Computed values

Mg2GaAsN4 [Pmn21, orthorhombic] was studied in r²SCAN, where its formation energy equals -0.6 eV per atom.
Ti3Mg2 [R-3m, rhombohedral] was studied in PBEsol+DMFT, where its largest lasting moment of a d shell in the paramagnet equals 0.684 μB, its largest instantaneous moment of a d shell equals 1.852 μB and its mass enhancement of the quasiparticles equals 1.508.
YInAl2N4 [I-4] (+3% biaxial strain in the (001) plane) was studied in PBEsol (remark: without LO-TO splitting), where its highest zone-center phonon equals 666 cm⁻¹.
Within LDA, Cu6SnWSe4S4 [Imm2, orthorhombic] is found to have a theoretical band gap of 0.2 eV.